{"compound": "GeNa3NiSr", "space_group": "P21/m, no. 11", "method": "DFT (r2SCAN)", "ρ [g cm⁻³]": 2.64, "E_hull (compound itself excluded from the hull) [meV/atom]": 65, "cohesive energy [eV per atom]": 2.47, "density of states at the Fermi energy [per eV per atom]": 0.52}